First-principles data

| Formula | Case | Theory | Remark | ¹¹⁵In quadrupole coupling C_Q (eQV_zz/h) [MHz] |
|---|---|---|---|---|
| low-density a-InGaZnO<sub>4</sub> model with ρ = 5.53 g·cm⁻³ | In atom (bonded to 4 O; 2.90 Å from the defect) at an O vacancy holding one H (charge +1; as H on metal; the missing O was bonded to 3 In and 1 Zn; nearest metals In at 1.8 Å, In at 2.5 Å, In at 2.8 Å, In at 2.9 Å and Zn at 3.0 Å) | HSE06 on r2SCAN geometries | such values missed their lab check, which had only other elements; a learned potential made the glass | 199 |